DFT results

TiW2Mn in P4/nmm; DFT-PBEsol; ΔEf -0.13 eV atom⁻¹
InFeCrY2 in Pmmm, orthorhombic, 1/1 SL; DFT-HSE06; electronic density of states near the Fermi level (within about 0.4 eV) 0.576 states/eV per atom
Y2GaSn2 in Immm; PET-OMat-S (machine-learned potential); ΔEf -0.60 eV atom⁻¹
Bi2SnNi in P3m1, trigonal; DFT-HSE06; electronic density of states near the Fermi level (within about 0.4 eV) 0.410 states/eV per atom